Simulation summary

Ni₉AlAs₂ in P4/mmm, No. 123 by r2SCAN → reflectivity (450 nm) 56 %, reflectivity (550 nm) 68 %, reflectivity (633 nm) 71 %, reflectivity (650 nm) 72 %
Pd₇O₈ in Pm3̄, No. 200 by r2SCAN → μ_0M 0.21 T, spin polarization at E_F -1 %
LaCu₂Al₅ in Immm, No. 71 by r2SCAN → bulk elastic modulus 95 GPa
ErTiSi in P4/nmm by r2SCAN (remark: 4f moments left out) → d ln μ/d ln V of the magnetic moment μ 0.59, bulk modulus −V(∂P/∂V) 98.4 GPa
FeSnIrO6 in P-31c by r2SCAN+U → bulk elastic modulus 186 GPa
sodium yttrium tetrafluoride in P4/mmm, No. 123 by r2SCAN shifted to the HSE06 gap → long-wavelength limit of the optical refractive index n_∞ 1.46, high-frequency dielectric constant 2.12, RI at 589 nm 1.46, long-wavelength Δn 0.014, birefringence (λ = 589 nm) 0.014, ν_d 100
antiperovskite Mg₃PN by r2SCAN → bulk elastic modulus 100 GPa
Ag6SeSCl2 in P1 by r2SCAN → average Ag Bader charge 0.42 e, average Se Bader charge -0.55 e, average S Bader charge -0.70 e, average Cl Bader charge -0.62 e
half-doped lanthanum strontium manganite in I4̄2m, No. 121 by r2SCAN+U → μ_0M 0.71 T, spin polarization at E_F 100 %
NaSb₂F₇·H₂O in P2₁/c, No. 14 by r2SCAN → m_e* (DOS) 2.4 m_0, CB effective density of states at 300 K 9.6e+19 cm^-3, energy offset of the second conduction band from the first 0.00 eV, m_h* 3.5 m_0, density of states effective mass of holes 4.0 m_0, N_V (300 K) 2e+20 cm^-3
Ba₂SnTe₄ in P2₁/c, No. 14 by r2SCAN+rVV10 → nearest-neighbour Sn–Te distance 2.75 Å, nearest-neighbour Ba–Te distance 3.41 Å
BaLaAsO in Pmc21 by HSE06 → calculated E_gap 1.02 eV
Rb₄Cd₃SnBr₁₂ in Im3̄m, No. 229 by r2SCAN+rVV10 → principal EFG component V_zz at the Sn site 0.00 ×10²¹ V/m²
potassium tetrabromogallate in R3c, No. 161 by r2SCAN+rVV10 → electron band mass 0.62 m_0
Rb3OsH7 in Fmm2 by HSE06 → calculated smallest direct band-gap energy E_g,dir 3.91 eV, calculated band gap with SOC 3.73 eV, calculated lowest direct bandgap including spin-orbit interaction 3.74 eV
Zr4PdZn in P4/mmm by r2SCAN → N_4d(E_F) of Zr in states/(eV·Zr atom) 0.70, N_4d(E_F) of Pd in states/(eV·Pd atom) 0.20, N_3d(E_F) of Zn in states/(eV·Zn atom) 0.012